Simulation summary

With AM05, we obtain for Nb1 S1 Te1 (F-43m, cubic) (on the lattice of PtSTe) a density of states within about 0.4 eV of the Fermi energy of 0.672 states/eV per atom. With WC, we obtain for Al3 As2 Sb1 (P-3m1, trigonal) (P3m1 order with 17% unlike pairs) a density of states within about 0.4 eV of the Fermi energy of 0.336 states/eV per atom. With r²SCAN, we obtain for Sc3TiN2 (P63/mmc) (at 6 GPa) a density of states within about 0.4 eV of the Fermi energy of 0.630 states/eV per atom. Calculations on AgCu2PTe4 (P1) with r²SCAN yield a density of states within about 0.4 eV of the Fermi energy of 0.435 states/eV per atom and a ΔE vs. I-42m order of 59.93 meV atom⁻¹. Calculations on WCo6Al5 (Cmmm) (no spin) with GGA-PBEsol yield a density of states within about 0.4 eV of the Fermi energy of 0.800 states/eV per atom and an energy relative to the ferromagnetically initialized state of 21.65 meV per Co atom. With GGA-PBEsol, we obtain for O3 Pb1 Ru1 (Pnma, orthorhombic) (at 4 GPa) a density of states within about 0.4 eV of the Fermi energy of 0.685 states/eV per atom. Calculations on Ca7Bi3O2 (I4/mmm) (+1.6% biaxial strain in the (001) plane) with GGA-PBEsol yield a density of states within about 0.4 eV of the Fermi energy of 0.471 states/eV per atom, a strain energy per atom of 2.529 meV atom⁻¹ and a mean in-plane stress (negative in compression) of 0.983 GPa. With GGA-PBEsol, we obtain for Fe5Pt4Ni4 (I4/m) (at 4 GPa) a density of states within about 0.4 eV of the Fermi energy of 1.089 states/eV per atom, a spin polarisation in the vicinity of the Fermi level of -38.81 % and a highest spin magnetic moment among all atomic sites of 2.716 μB. Calculations on Au8 In1 Pd2 Sn1 (P-1, triclinic) (-2.25% biaxial strain in the (001) plane) with vdW-DF2 yield a density of states within about 0.4 eV of the Fermi energy of 0.324 states/eV per atom. With GGA-PBEsol, we obtain for Sc6CuTeSe (P-62c) a density of states within about 0.4 eV of the Fermi energy of 1.114 states/eV per atom, a maximum zone-centre phonon frequency ω_max of the modelled cell of 267.2 cm-1 and a ΔE vs. P-6 order of 6.223 meV atom⁻¹. Calculations on Ni1 Si7 Ta1 W3 (Pmm2, orthorhombic) with r²SCAN yield a density of states within about 0.4 eV of the Fermi energy of 0.472 states/eV per atom. With r2SCAN+rVV10, we obtain for H12 Ni1 Ta2 (P-1, triclinic) a density of states within about 0.4 eV of the Fermi energy of 0.161 states/eV per atom.